formula	space group	functional	energy offset between the first and second valence bands [eV]
LuYO3 (lutetium yttrium oxide)	P6_3/mmc	r²SCAN	0.32
Ca2NO3P	Pnma	r²SCAN	0.00
CuGaSnSe4 (copper gallium tin selenide)	I-4	r²SCAN+rVV10	0.00
C10H10OS	P-1	r²SCAN+rVV10	0.00